Task: estimate the r2SCAN, against HSE06's band edges result for a Zn atom occupying an In lattice site in rhombohedral In6 O12 W1 (R-3).
Answer: defect's donor level, below the conduction-band bottom 2.44 eV, defect's acceptor level, above the valence-band top 1.26 eV and defect's deepest level, from the nearer band edge 1.26 eV

Q: What does r2SCAN give for the (101) surface of CaHgMo2O8 (I-4)?
A: The surface energy is 0.63 J/m2.

Q: What does LDA give for trigonal Au5 B2 Ge1 Pt9 (P31m)?
A: The shear modulus is 46 GPa and the Young's modulus is 130 GPa.

Task: estimate the r2SCAN result for monoclinic Hf7 Mo9 Si8 (Pm).
Answer: shear modulus 111 GPa and Young's modulus 281 GPa

Task: estimate the r2SCAN result for rhombohedral N40 Y17 Zr20 (R3m).
Answer: energy above competing phases 52 meV/atom, cohesive energy 6.77 eV/atom and states at Fermi level 0.15 per eV per atom

Q: What does HSE06+D3 give for Cu2InAlTe4 (I-42m)?
A: The calculated least direct gap is 1.34 eV and the density is 5.87 g/cm³.

Task: estimate the r2SCAN+rVV10 result for a (0001) slab of hexagonal Na2Ba4C12H7 (P-6m2).
Answer: surface energy 0.39 J/m2

Q: What does r2SCAN give for cubic O4 Pd3 Tl1 (Fm-3m)?
A: The volume is 13.9 Å³/atom.

Task: estimate the r2SCAN result for hexagonal O1 Zr3 (P6_322).
Answer: energy of formation -1.51 eV/atom

Q: What does r2SCAN+rVV10 give for monoclinic C12 Cs2 Te3 (P2/m)?
A: The density is 3.64 g/cm³, the cohesive energy is 6.20 eV/atom and the states at Fermi level is 0.112 per eV per atom.

Task: estimate the HSE06 result for scheelite-type rubidium perrhenate.
Answer: calculated band gap 5.78 eV

Q: What does r2SCAN give for trigonal Cs2 S9 Sc6 (P-31m)?
A: The surface energy of the lowest termination of the easiest face is 0.25 J/m².